First-principles data

A Ga atom (bonded to 5 O at 1.81 to 2.15 Å) in amorphous Ga-Zn mixed oxide with a molar Ga-to-Zn ratio of 1:1 (defect-free, quenched sample 8) was studied in r2SCAN (remark: such values missed their lab check; a learned potential made the glass), where its quadrupole coupling C_Q of ⁷¹Ga equals 16.7 MHz and its field-gradient asymmetry η equals 0.28.
Within LAK on r²SCAN geometries, a Ga atom (with a share of the trapped electrons; neighbours O at 1.90, 1.90 and 1.97 Å; nearest metal In at 2.71 Å; 1.44 Å from the defect) at an O vacancy with one H 2.1 Å away (charge -1; as H on metal; the missing O was bonded to 1 In and 2 Ga; the metals nearest to the vacant site are Ga at 1.4 Å, In at 1.7 Å, Ga at 2.5 Å, Ga at 3.4 Å and Ga at 3.4 Å) in amorphous In-Ga mixed oxide with a molar In-to-Ga ratio of 1:1 (remark: such values missed their lab check; a learned potential made the glass; the structure isn't a minimum in HSE06; metals trap two of the electrons, and in HSE06 such forms are almost never as stable as charge +1) is found to have a quadrupole coupling C_Q of ⁷¹Ga of -21.8 MHz and a field-gradient asymmetry η of 0.54.
A Ga atom (neighbours O at 1.78, 1.85, 1.86 and 2.10 Å; nearest metal Zn at 2.91 Å; 2.61 Å from the defect) at an O vacancy (charge +2; the missing O was bonded to 1 In, 1 Ga and 1 Zn; nearest metals In at 2.1 Å, Zn at 2.3 Å, Ga at 2.6 Å, Ga at 3.7 Å and Ga at 3.9 Å) in amorphous indium gallium zinc oxide with an atomic ratio of In:Ga:Zn = 1:2:1 was studied in r2SCAN (remark: such values missed their lab check; a learned potential made the glass; the sign means little, as η is near 1), where its quadrupole coupling C_Q of ⁷¹Ga equals 36.6 MHz and its field-gradient asymmetry η equals 0.96.
A Ga atom (bonded to 4 O at 1.79 to 1.92 Å) in amorphous indium gallium zinc oxide with an atomic ratio of In:Ga:Zn = 4:1:1 (defect-free, quenched sample 6) was studied in r2SCAN (remark: such values missed their lab check; a learned potential made the glass; the sign means little, as η is near 1), where its quadrupole coupling C_Q of ⁷¹Ga equals -19.3 MHz and its field-gradient asymmetry η equals 1.
Within r2SCAN, a Ga atom (bonded to 4 O; 3.97 Å from the defect) (the lower in coupling of 2 such) at an O vacancy (charge 0; the missing O was bonded to 3 Ga and 1 Zn; nearest metals Ga at 1.6 Å, Ga at 1.8 Å, Ga at 2.1 Å, Zn at 2.7 Å and Ga at 3.5 Å) in amorphous Ga-Zn oxide (Ga:Zn = 5:1) (remark: such values missed their lab check; a learned potential made the glass) is found to have a quadrupole coupling C_Q of ⁷¹Ga of 21.3 MHz and a field-gradient asymmetry η of 0.71.
Within LAK on r²SCAN geometries, a Ga atom (bonded to 4 O; 3.15 Å from the defect) at an O vacancy with two H 2.1 and 4.1 Å away (charge +2; as one H on metal and a hydroxyl; the missing O was bonded to 1 In and 2 Ga; the metals nearest to the vacant site are Ga at 2.4 Å, In at 2.5 Å, Ga at 2.6 Å, In at 3.2 Å and In at 3.3 Å) in amorphous indium gallium zinc oxide with an atomic ratio of In:Ga:Zn = 3:2:1 (remark: such values missed their lab check; a learned potential made the glass) is found to have a quadrupole coupling C_Q of ⁷¹Ga of 26.4 MHz.
A Ga atom (bonded to 5 O at 1.90 to 2.10 Å) in amorphous In-Ga oxide (In:Ga = 2:1) (defect-free, quenched sample 4) was studied in r2SCAN (remark: such values missed their lab check; a learned potential made the glass), where its quadrupole coupling C_Q of ⁷¹Ga equals 26.0 MHz and its field-gradient asymmetry η equals 0.26.
A Ga atom (bonded to 4 O; 2.71 Å from the defect) at interstitial H (charge -1; as a hydroxyl; nearest metals In at 2.5 Å, In at 2.6 Å, In at 2.6 Å, Ga at 2.7 Å and Zn at 3.0 Å) in amorphous indium gallium zinc oxide with an atomic ratio of In:Ga:Zn = 5:1:3 was studied in HSE06 on r²SCAN geometries (remark: such values missed their lab check; a learned potential made the glass; it may ionize in a larger cell; metals trap two of the electrons, and in HSE06 such forms are almost never as stable as charge +1), where its quadrupole coupling C_Q of ⁷¹Ga equals 12.5 MHz.
Within r2SCAN, a Ga atom (bonded to 4 O at 1.78 to 1.95 Å) in amorphous In-Ga-Zn oxide (In:Ga:Zn = 1:3:6) (defect-free, quenched sample 6) (remark: such values missed their lab check; a learned potential made the glass) is found to have a quadrupole coupling C_Q of ⁷¹Ga of -29.7 MHz and a field-gradient asymmetry η of 0.73.
Within HSE06 on r²SCAN geometries, a Ga atom (neighbours O at 1.82, 1.82, 1.87 and 1.91 Å; nearest metal Ga at 2.89 Å; 2.25 Å from the defect) at interstitial H (charge +1; as a hydroxyl; nearest metals Ga at 2.2 Å, Zn at 2.4 Å, Zn at 2.6 Å, Ga at 2.9 Å and In at 2.9 Å) in amorphous indium gallium zinc oxide with an atomic ratio of In:Ga:Zn = 2:1:3 (remark: such values missed their lab check; a learned potential made the glass) is found to have a quadrupole coupling C_Q of ⁷¹Ga of -21.2 MHz and a field-gradient asymmetry η of 0.24.
Within r2SCAN, a Ga atom (bonded to 4 O; to 5 O without the defect; 2.47 Å from the defect) at an O vacancy (charge 0; the missing O was bonded to 4 Ga; nearest metals Ga at 1.2 Å, Ga at 1.7 Å, Ga at 2.2 Å, Ga at 2.5 Å and Ga at 3.5 Å) in amorphous form of Ga2O3 (remark: such values missed their lab check; a learned potential made the glass) is found to have a quadrupole coupling C_Q of ⁷¹Ga of -22.5 MHz and a field-gradient asymmetry η of 0.64.
A Ga atom (bonded to 4 O at 1.78 to 1.86 Å) in amorphous indium gallium zinc oxide with an atomic ratio of In:Ga:Zn = 1:4:1 (defect-free, quenched sample 7) was studied in HSE06 on r²SCAN geometries (remark: such values missed their lab check; a learned potential made the glass), where its quadrupole coupling C_Q of ⁷¹Ga equals 21.6 MHz.
A Ga atom (bonded to 4 O; 2.98 Å from the defect) at interstitial H (charge +1; as a hydroxyl; nearest metals Ga at 2.3 Å, Ga at 2.4 Å, In at 2.5 Å, Ga at 3.0 Å and In at 3.0 Å) in amorphous In-Ga mixed oxide with a molar In-to-Ga ratio of 1:2 was studied in LAK on r²SCAN geometries (remark: such values missed their lab check; a learned potential made the glass), where its quadrupole coupling C_Q of ⁷¹Ga equals -16.7 MHz.
Within r2SCAN, a Ga atom (with a share of the trapped electrons; neighbours O at 1.84, 1.90 and 2.03 Å; nearest metal Zn at 2.56 Å; 1.59 Å from the defect) at an O vacancy (charge 0; the missing O was bonded to 2 In, 1 Ga and 1 Zn; nearest metals Ga at 1.6 Å, In at 1.9 Å, Zn at 2.3 Å, In at 2.7 Å and Ga at 3.0 Å) in amorphous indium gallium zinc oxide with an atomic ratio of In:Ga:Zn = 1:1:2 (remark: such values missed their lab check; a learned potential made the glass; includes a lasting rearrangement of the glass) is found to have a quadrupole coupling C_Q of ⁷¹Ga of 22.6 MHz and a field-gradient asymmetry η of 0.62.
A Ga atom (bonded to 4 O at 1.80 to 1.86 Å) in amorphous In-Ga oxide (In:Ga = 1:5) (defect-free, quenched sample 3) was studied in HSE06 on r²SCAN geometries (remark: such values missed their lab check; a learned potential made the glass), where its quadrupole coupling C_Q of ⁷¹Ga equals 10.4 MHz.
Within LAK on r²SCAN geometries, a Ga atom (with a share of the trapped electrons; neighbours O at 1.89, 1.93 and 1.94 Å; nearest metal Zn at 2.47 Å; 1.49 Å from the defect) at an O vacancy (charge 0; the missing O was bonded to 1 Ga and 2 Zn; nearest metals Ga at 1.5 Å, Zn at 1.5 Å, Zn at 2.1 Å, Ga at 3.2 Å and Zn at 3.4 Å) in amorphous Ga-Zn mixed oxide with a molar Ga-to-Zn ratio of 1:2 (remark: such values missed their lab check; a learned potential made the glass; the sign means little, as η is near 1) is found to have a quadrupole coupling C_Q of ⁷¹Ga of 18.2 MHz and a field-gradient asymmetry η of 0.96.
A Ga atom (bonded to 4 O; 3.26 Å from the defect) at an O vacancy (charge +2; the missing O was bonded to 3 Ga; nearest metals Ga at 2.7 Å, Ga at 2.7 Å, Ga at 3.3 Å, Zn at 3.3 Å and Ga at 3.3 Å) in amorphous Ga-Zn mixed oxide with a molar Ga-to-Zn ratio of 2:1 was studied in HSE06 on r²SCAN geometries (remark: such values missed their lab check; a learned potential made the glass), where its quadrupole coupling C_Q of ⁷¹Ga equals -31.9 MHz.
A Ga atom (bonded to 4 O; 3.59 Å from the defect) at interstitial H (charge -1; as a hydroxyl; nearest metals Ga at 2.3 Å, Zn at 2.5 Å, Zn at 3.0 Å, In at 3.2 Å and Zn at 3.4 Å) in amorphous indium gallium zinc oxide with an atomic ratio of In:Ga:Zn = 1:3:2 was studied in LAK on r²SCAN geometries (remark: such values missed their lab check; a learned potential made the glass; metals trap two of the electrons, and in HSE06 such forms are almost never as stable as charge +1), where its quadrupole coupling C_Q of ⁷¹Ga equals -17.3 MHz.
Within r2SCAN, a Ga atom (bonded to 4 O; to 5 O without the defect; 2.70 Å from the defect) at interstitial H (charge +1; as a hydroxyl; nearest metals Zn at 2.3 Å, Zn at 2.6 Å, In at 2.7 Å, Ga at 2.7 Å and Zn at 2.7 Å) in InGaZnO4 quenched into the amorphous state at 270 K ps⁻¹ (remark: such values missed their lab check; a learned potential made the glass) is found to have a quadrupole coupling C_Q of ⁷¹Ga of 12.9 MHz and a field-gradient asymmetry η of 0.63.
A Ga atom (bonded to 4 O; 2.25 Å from the defect) at interstitial H (charge -1; as a hydroxyl; nearest metals Ga at 2.3 Å, In at 2.6 Å, In at 2.8 Å, In at 2.8 Å and Ga at 3.0 Å) in amorphous indium gallium zinc oxide with an atomic ratio of In:Ga:Zn = 3:1:2 was studied in r2SCAN (remark: such values missed their lab check; a learned potential made the glass; it may ionize in a larger cell; metals trap two of the electrons, and in HSE06 such forms are almost never as stable as charge +1), where its quadrupole coupling C_Q of ⁷¹Ga equals -16.5 MHz and its field-gradient asymmetry η equals 0.37.
A Ga atom (bonded to 4 O; 3.68 Å from the defect) at an O vacancy holding one H (charge -1; as H on metal; the missing O was bonded to 3 In; nearest metals In at 1.8 Å, In at 2.3 Å, In at 2.5 Å, Zn at 2.9 Å and Ga at 3.0 Å) in amorphous In-Ga-Zn oxide (In:Ga:Zn = 2:3:1) was studied in LAK on r²SCAN geometries (remark: such values missed their lab check; a learned potential made the glass; metals trap two of the electrons, and in HSE06 such forms are almost never as stable as charge +1), where its quadrupole coupling C_Q of ⁷¹Ga equals -9.7 MHz.
A Ga atom (bonded to 4 O; 3.06 Å from the defect) at two interstitial H from a split H2 (charge 0; as one H on metal and a hydroxyl; the metals nearest to either H are In at 1.9 Å, In at 2.0 Å, In at 2.5 Å, In at 2.6 Å and In at 2.7 Å) in amorphous indium gallium zinc oxide with an atomic ratio of In:Ga:Zn = 10:1:1 was studied in r2SCAN (remark: such values missed their lab check; a learned potential made the glass), where its quadrupole coupling C_Q of ⁷¹Ga equals 13.7 MHz and its field-gradient asymmetry η equals 0.61.